| compound | system | functional | remark | result |
|---|---|---|---|---|
| α-Ga$_{2}$O$_{3}$ (R-3c) doped with Mo on 6.25% of the Ga sites (2.6×10²¹ cm⁻³) | periodically repeated neutral dopants, lattice constants fixed at the undoped r2SCAN values, no SOC | LAK on r2SCAN geometries | not checked against measurements | calculated mean energy of the majority-spin in-gap impurity band above the valence band maximum 2.74 eV; calculated energy of the in-gap impurity band bottom in the majority-spin channel with respect to the valence band edge 2.67 eV; calculated top of the majority-spin in-gap impurity band relative to the VBM 2.86 eV; fractional occupancy f of the majority-spin impurity band within the gap 100 %; in-gap IB weight on Mo (majority spin, ↑) 79 %; weight of the majority-spin in-gap impurity band on the neighbors of Mo 13 % |
| ZnTe:In (F-43m, N_In = 5.6×10²⁰ cm⁻³, 3.12% of Zn sites) | neutral dopants in a periodic supercell, lattice constants fixed at the undoped r2SCAN+rVV10 values, without SOC | DFT-r2SCAN | not checked against measurements; its carriers are neither clearly free nor bound | calculated mean energy of the majority-spin in-gap impurity band above the valence band maximum 1.77 eV; calculated energy of the in-gap impurity band bottom in the majority-spin channel with respect to the valence band edge 1.44 eV; calculated top of the majority-spin in-gap impurity band relative to the VBM 1.86 eV; fractional occupancy f of the majority-spin impurity band within the gap 96 %; in-gap IB weight on In (majority spin, ↑) 35 %; weight of the majority-spin in-gap impurity band on the neighbors of In 47 % |